First-principles data

When beta-AgBiSe$_2$ is calculated with r²SCAN+rVV10, the magnetic moment per atom is 0.00 Bohr magnetons per atom.
When BaCaVO(PO$_4$)$_2$ [P2$_1$/c] is calculated with r²SCAN+U (remark: the magnetic order is undecided), the site magnetic moment (max.) is 0.72 Bohr magnetons, the μ$_{0M}$ is 0.06 T and the lowest energy among non-FM spin configurations, referenced to FM is 0.0 meV per magnetic atom.
When a (0001)-oriented surface of LiScTe$_2$ [P-3m1] is calculated with r²SCAN+rVV10, the ionization potential (IP) is 3.35 eV.
We ran r²SCAN+U on LTT La$_2$NiO$_4$ and found that its compression modulus is 137 GPa.